Computed values

Task: estimate the r2SCAN result for MnRuTaZr [P4mm, no. 99].
Answer: EFG tensor eigenvalue Vzz for Zr -1.01 ×10²¹ V/m², EFG asymmetry (Zr) 0.00, magnitude of the Zr quadrupole coupling constant 4.32 MHz, highest nuclear quadrupole resonance frequency of zirconium 1.30 MHz, EFG tensor eigenvalue Vzz for Ta -0.59 ×10²¹ V/m² and EFG asymmetry (Ta) 0.00